{"formula": "a-In–Ga–Zn–O with cation ratio In:Ga:Zn = 2:1:3", "case": "O atom (bonded to 1 Ga and 2 Zn; 2.59 Å from the defect) at interstitial H (charge -1; as a hydroxyl; nearest metals In at 2.5 Å, In at 2.5 Å, Zn at 2.9 Å, In at 2.9 Å and Zn at 3.0 Å)", "xc": "DFT-r2SCAN", "remark": "not checked against measurements; a learned potential made the glass; metals trap two of the electrons, and in HSE06 such forms are almost never as stable as charge +1; includes a lasting rearrangement of the glass; without the cell's charged background, about 0.2 eV higher per unit of positive charge; with the core hole its sign may differ", "O 1s binding energy shift in the initial-state approximation, relative to the O mean in the pristine film [eV]": 0.41, "initial-state O 1s core-level shift (CLS) from the same atom's binding energy in the pristine structure [eV]": 0.03}
{"formula": "single nickel adatom at the B-type step edge, with its triangular microfacet, on cobalt (0001)", "xc": "RPBE", "adatom energy at the step bottom relative to the terrace [eV]": -0.580}
{"formula": "AlN", "case": "Ti–Li complex (TiAl–LiAl), charge 0, spin 1/2, about Cs symmetry, nucleus: N with 3 Al at 1.82 to 1.84 Å and 1 Li at 1.94 Å, 3.33 Å from the atom with the most spin, mean of 2 alike", "xc": "DFT-HSE06", "smallest-magnitude principal value of the ¹⁴N hyperfine tensor [MHz]": 1.21, "intermediate-magnitude principal value of the ¹⁴N hyperfine tensor [MHz]": 1.22, "largest-magnitude principal component of the nitrogen-14 hyperfine interaction [MHz]": 7.07, "core spin-polarisation contribution to the ¹⁴N Fermi contact term [MHz]": -1.81}
{"formula": "4H-SiC", "case": "vanadium atom occupying a Si lattice site adjacent to antisite Si on the C sublattice, 4H polytype, charge 0, spin 1/2, on the quasi-cubic site of C and the quasi-cubic site of Si, about C1 symmetry, nucleus: Si with 4 C at 1.86 to 1.94 Å, 2.68 Å from the atom with the most spin", "xc": "DFT-HSE06", "spin density integrated over the atom's Voronoi cell [electrons]": 0.013, "site-projected net spin of s character (PAW sphere) [electrons]": 0.003, "PAW-sphere p spin population of the atom [electrons]": -0.001, "N_d↑ − N_d↓ in the atom's PAW sphere [electrons]": 0.006}